| Formula | Symmetry | Case | Method | Remark | Result |
|---|---|---|---|---|---|
| carbon (C) | P6_3/mmc | graphite-type, tensile axis ∥ [2-1-10], all other σij = 0 | r2SCAN+rVV10 | - | stiffness of the softest long-wavelength acoustic wave (at 22.5% tensile strain) 3.7 GPa |
| silicon (Si) | Fd-3m | pulled along [111] under a steady isostatic pressure of 8 GPa, otherwise free to deform, stress and strain zeroed after pressurization | r2SCAN | - | stiffness of the softest long-wavelength acoustic wave (at 17.5% tensile strain) 24.0 GPa |
| nickel monoaluminide (NiAl) | Pm-3m | tensile axis ∥ [100], all other σij = 0 | r2SCAN | past the first instability in r2SCAN | stiffness of the softest long-wavelength acoustic wave (at 40% tensile strain) -5.4 GPa; stiffness of the softest long-wavelength acoustic wave (at 42.5% tensile strain) -10.2 GPa; stiffness of the softest long-wavelength acoustic wave (at 47.5% tensile strain) -23.0 GPa; stiffness of the softest long-wavelength acoustic wave (at 52.5% tensile strain) -37.7 GPa |
| molybdenum disilicide (MoSi2) | I4/mmm | C11b structure, (001)[100] shear, all other stress components relaxed | r2SCAN | - | stiffness of the softest long-wavelength acoustic wave (at 21% shear strain) 79.1 GPa |